Calculated properties

GaAlB2N4 in R3m was studied in LDA, where its average electron effective mass equals 0.42 m_e.

tetragonal ordered Cd0.8Zn0.2S in I-4m2 was studied in LDA, where its average electron effective mass equals 0.13 m_e.

monoclinic CdHgZn4S4Se2 in Cm was studied in GLLB-SC, where its average electron effective mass equals 0.14 m_e.

cubic Ag3NbS4 in P-43m was studied in rMGGAC, where its average electron effective mass equals 1.57 m_e.

Within HSE06, monoclinic Mg3ZnS3Te in Pm is found to have an average electron effective mass of 0.24 m_e.

monoclinic Ga2Al2Te3S3 in Cm was studied in SCAN+rVV10, where its average electron effective mass equals 0.39 m_e.

Within r2SCAN, tetragonal MgGe2S2Se in I4/mmm is found to have an average electron effective mass of 0.16 m_e.

Within PBEsol, monoclinic CsTl2InBr4 in P2/m (remark: doubtful) is found to have an average electron effective mass of 0.36 m_e.